Calculated properties

r2SCAN run on LaNi6Si4 (space group P-6m2), neutral H interstitial, 33-atom cell finished: density of states within about 0.4 eV of the Fermi level = 0.529 states/eV per atom
HSE06 run on YPdGe2 (space group P21/m) finished: density of states within about 0.4 eV of the Fermi level = 0.274 states/eV per atom
LDA run on TiAl2 (space group No. 59) finished: density of states within about 0.4 eV of the Fermi level = 0.746 states/eV per atom
HSE06 run on Ru3RhAl4 (space group No. 139), neutral V_{Rh} defect, 40 atoms per supercell finished: density of states within about 0.4 eV of the Fermi level = 0.386 states/eV per atom